formula; space group; theory; remark; result
rocksalt TaC; Fm-3m; PBEsol; doubtful; density of states within about 0.4 eV of the Fermi energy 0.310 states/eV per atom
Ca3Ag; Pm-3m; PBEsol; doubtful; density of states within about 0.4 eV of the Fermi energy 0.964 states/eV per atom
LuTiRu2; Fm-3m; LDA; -; "density of states within about 0.4 eV of the Fermi energy 0.549 states/eV per atom; Hill-averaged shear modulus G_H 78.37 GPa; VRH Young's modulus 207.5 GPa; ω_max(Γ) of the simulation cell 216.4 1/cm; energy of mixing ΔE_mix (reference states: LuRu and TiRu, both in space group Pm-3m) 58.27 meV/atom; VRH Poisson's ratio 0.324"
LiMg2Ag3; P-3m1; PBE+D4; -; "density of states within about 0.4 eV of the Fermi energy 0.293 states/eV per atom; energy of mixing ΔE_mix (reference states: MgAg and LiAg, both in space group Pm-3m) 0.042 meV/atom"
CaAg; P4/mmm; PBEsol; -; "density of states within about 0.4 eV of the Fermi energy 0.662 states/eV per atom; ω_max(Γ) of the simulation cell 191.9 1/cm"
In3W; Fm-3m; r2SCAN; -; density of states within about 0.4 eV of the Fermi energy 0.990 states/eV per atom
HfMg2B6; R-3m; LDA; -; density of states within about 0.4 eV of the Fermi energy 0.234 states/eV per atom
B2 TiRu; -; LDA; -; density of states within about 0.4 eV of the Fermi energy 0.296 states/eV per atom
α-MoB2; P6/mmm; rSCAN; -; density of states within about 0.4 eV of the Fermi energy 0.470 states/eV per atom
Mo6SiGe; Pm-3; LDA; -; "density of states within about 0.4 eV of the Fermi energy 0.485 states/eV per atom; Hill-averaged shear modulus G_H 136.2 GPa; VRH Young's modulus 350.2 GPa; ω_max(Γ) of the simulation cell 327.1 1/cm; energy of mixing ΔE_mix (reference states: Mo3Si and Mo3Ge, both in space group Pm-3n) 1.361 meV/atom; VRH Poisson's ratio 0.285"
L10 CuPd; P4/mmm; PBE; doubtful; density of states within about 0.4 eV of the Fermi energy 0.656 states/eV per atom
B2 CoAl; Pm-3m; LDA; -; density of states within about 0.4 eV of the Fermi energy 0.471 states/eV per atom
Nb2C; P-3m1; PBE; -; density of states within about 0.4 eV of the Fermi energy 0.501 states/eV per atom
Ti; Fm-3m; LDA; -; density of states within about 0.4 eV of the Fermi energy 1.628 states/eV per atom
YPb3S4; Pm-3m; LDA; doubtful; density of states within about 0.4 eV of the Fermi energy 0.385 states/eV per atom
B2 ScAu; -; r2SCAN; -; density of states within about 0.4 eV of the Fermi energy 0.710 states/eV per atom
ScPb3Se4; Pm-3m; vdW-DF-cx; doubtful; density of states within about 0.4 eV of the Fermi energy 0.528 states/eV per atom
Zr3ScRu4; Im-3m; WC; -; density of states within about 0.4 eV of the Fermi energy 0.314 states/eV per atom
rocksalt ScS; Fm-3m; PBEsol; -; density of states within about 0.4 eV of the Fermi energy 0.488 states/eV per atom
TiMo2B6; R-3m; PBEsol; -; "density of states within about 0.4 eV of the Fermi energy 0.399 states/eV per atom; Hill-averaged shear modulus G_H 194.7 GPa; VRH Young's modulus 478.9 GPa; ω_max(Γ) of the simulation cell 891.4 1/cm; energy of mixing ΔE_mix (reference states: MoB2 and TiB2, both in space group P6/mmm) -28.81 meV/atom; VRH Poisson's ratio 0.230"
Na; C2/m; WC; -; density of states within about 0.4 eV of the Fermi energy 0.469 states/eV per atom
B2 NiAl; Pm-3m; PBEsol; -; density of states within about 0.4 eV of the Fermi energy 0.423 states/eV per atom
MgPbS2; P4/mmm; LDA; -; density of states within about 0.4 eV of the Fermi energy 0.041 states/eV per atom
TiNbC2; P4/mmm; r2SCAN; -; density of states within about 0.4 eV of the Fermi energy 0.293 states/eV per atom